First-principles data

CHCHCHCHCHO(ads) on Ru(0001) | RPBE//rev-vdW-DF2 (remark: the same calculation in rev-vdW-DF2 missed its lab check) | formation energy relative to CH4(g), H2O(g) and H2(g) 6.27 eV